A zirconium-for-scandium substitution (ZrSc) (site 2 of 2) in ordered ScGa0.5Al0.5O3 in R3, no. 146 (1 in 8) was studied in DFT (PBE) (remark: doubtful), where its total magnetic moment per cell equals 0.481 μB and its largest local spin magnetic moment μ_spin equals 0.095 μB.